Calculated properties

| Crystal | Symmetry | Case | Functional | Remark | Result |
|---|---|---|---|---|---|
| Co2NiSi6 | #139 | (100) face, 5.7 Å thick film | DFT (PBE) | - | work function 4.9 eV |
| ScYO3 | R32 | - | MACE-MPA-0+D3(BJ) (machine-learned potential) | - | G_Hill 71.14 GPa; isotropic Young's modulus in the Voigt–Reuss–Hill (VRH) scheme 185.0 GPa; elastic constant C11 284.0 GPa; elastic constant C12 141.3 GPa; elastic constant C13 95.07 GPa; elastic constant C33 198.6 GPa |
| Hf2Ag | #139 | (100) face, 8.0 Å thick film | DFT (PBE) | - | electronic DOS in a window of about ±0.2 eV centered on the Fermi energy 1.010 states/eV per atom |
| cubic silicon diphosphide | - | - | r2SCAN meta-GGA | - | electronic DOS in a window of about ±0.4 eV centered on the Fermi energy 0.099 states/eV per atom |
| zinc-blende Si0.5Ge0.5 | - | - | r2SCAN meta-GGA | - | G_Hill 63.87 GPa; isotropic Young's modulus in the Voigt–Reuss–Hill (VRH) scheme 153.0 GPa; alloy formation energy referenced to the Fd-3m phases of silicon and germanium 13.75 meV/atom; VRH Poisson's ratio 0.198; isotropic aggregate V_P 6.573 km/s; aggregate shear-wave velocity V_S 4.035 km/s |
| phenacite-type germanium(IV) nitride | - | (0001) face, 6.2 Å thick film | DFT-LDA | - | electron affinity 5.3 eV |
| Mg2SiGeN4 | Pc | - | DFT (PBEsol) | - | m_h* (harmonic average over directions) 1.633 m₀ |
| SnSi5 | I-4m2 | neutral F interstitial, 30-atom cell, Si-rich | RPBE | doubtful: it includes the strain energy of another functional's geometry | E_f -1.2 eV |
| InGaSSe | #160 | neutral H interstitial defect, 28-atom cell, μ_i = μ_i(pure element) | PBE+D3(BJ) | - | E_f 1.3 eV |
| ordered Ca2Si0.5Ge0.5 | #123 | (101) face, 12.3 Å thick film | DFT (PBEsol) | - | computed E_g^dir 0.675 eV |
| InSb | - | (110) film, about 12 Å thick | HSE06@PBE | - | computed bandgap energy 0.9 eV |
| ordered Mg0.5Zn0.5O | #123 | (110) face, 10.6 Å thick film | DFT (PBEsol) | - | electron affinity 3.3 eV |
| SnSi7 | Cm | - | GFN1-xTB (tight binding) | doubtful: the gap is so narrow that the bands may be crossed or inverted | computed bandgap energy 0.1 eV |
| scheelite-type LuVO4 | I41/a | (001) surface, 5.5 Å film | DFT (PBE) | - | VBM depth below vacuum 7.4 eV |
| CdTiCl6 | #5 | - | PBE+D3(BJ) | doubtful | effective mass of electrons 2.46 m₀ |
| ordered Ge0.25Si0.75 | #160 | neutral antisite Ge on the Si sublattice (next to 4 Si), 64-site supercell | PBE+rVV10L | - | computed largest gap near E_F 0.477 eV; computed HOMO-LUMO energy gap ΔE_HL 0.477 eV |